formula, system, method, remark, E_vac(with adsorbate) − E_vac(without adsorbate) [eV]
bare β-Ga2O3(010), "reacted SiHCl3 (split into Cl2HSi (on Ga and O) and Cl (on Ga)), coverage 0.73 per nm²", r2SCAN on r2SCAN+rVV10 geometries, "the surface is metastable, as it has a lower form; other products may be lower", -0.42
a-HfO2 (6.7 F/nm²), "reacted NF3 (split into NO (with O from the slab, with no bond to the surface) and 3 × F (on Hf)), surface concentration Γ = 0.84 nm⁻²", r2SCAN on r2SCAN+rVV10 geometries, "one small patch, and a learned potential made the glass; the surface is metastable, as it has a lower form; other products may be lower", -0.43
AlN(10-10) surface with every topmost Al capped by one NH2 and every topmost N by one H, "reacted acetylacetone (enol) (split into C5H7O2 (with no bond to the surface) and H (on N)), surface concentration Γ = 1.08 nm⁻²", r2SCAN on r2SCAN+rVV10 geometries, other products may be lower, 0.01